Computed values

HSE06-D3(BJ)//r²SCAN+rVV10 gives the ligand transfer F* + AlCl(CH3)2 → Cl* + AlF(CH3)2, which hands Cl to a top Si atom (originally bonded to 3 O and 1 F) on F-covered amorphous SiO2 (4.1 F atoms/nm²) (1.45 nm^2 surface supercell) (remark: not checked against measurements; one patch of a glass that a learned potential made) an adsorption energy before reaction (negative if bound) of -0.83 eV and a reaction energy (from the separated reactants to the separated products) of 0.32 eV.